Simulation summary

Calculations on a neutral P-site vacancy (site 2 of 8) in In3Ga4AlP8 (space group #6) (32-atom simulation cell, with respect to the elemental phases) with PET-OMat-S+D3(BJ) (machine-learned potential) yield a defect formation energy of 3.6 eV.
Calculations on a neutral Rh-site vacancy (site 1 of 3) in SrLa2Rh9 (space group #166) (36-atom simulation cell, with respect to the elemental phases) with r2SCAN+D3(BJ)-ATM+SOC (remark: doubtful: it includes the strain energy of another functional's geometry) yield a defect formation energy of 1.7 eV.
With SevenNet-l3i5 (machine-learned potential), we obtain for a neutral La-site vacancy in LaAu2Ge2 (space group #129) (40-atom simulation cell, with respect to the elemental phases) a defect formation energy of 3.5 eV.
Calculations on a neutral Be-site vacancy (site 1 of 3) in Be3CdZn3S7 (space group #160) (42-atom simulation cell, with respect to the elemental phases) with DFT (LDA) (remark: doubtful: it includes the strain energy of another functional's geometry) yield a defect formation energy of 4.3 eV.
Calculations on neutral interstitial Pd in Pd3Bi2S2 (space group #199) (28-atom simulation cell, with respect to the elemental phases) with DFT (LDA) (remark: doubtful: it includes the strain energy of another functional's geometry) yield a defect formation energy of 0.3 eV.
With DFT-HSE06, we obtain for a neutral Pd-site vacancy (site 6 of 6) in Pd3InAs (space group #1) (30-atom simulation cell, with respect to the elemental phases) (remark: doubtful: it includes the strain energy of another functional's geometry) a defect formation energy of 1.6 eV.
Calculations on a neutral Ru-site vacancy (site 1 of 3) in Y4Ru3Rh (space group #123) (32-atom simulation cell, with respect to the elemental phases) with DFT-PBEsol yield a defect formation energy of 0.6 eV.
With DFT-HSE06, we obtain for neutral H at an interstitial site in Pb7Se3Te4 (space group #8) (42-atom simulation cell, with respect to the elemental phases) (remark: doubtful: it includes the strain energy of another functional's geometry) a defect formation energy of 1.7 eV.